Calculated properties

Zr3Ti5Si8 [Pmm2, No. 25], at 6 gigapascals by DFT (LDA) -> electronic DOS in a window of about ±0.4 eV centered on the Fermi energy 0.578 states/eV per atom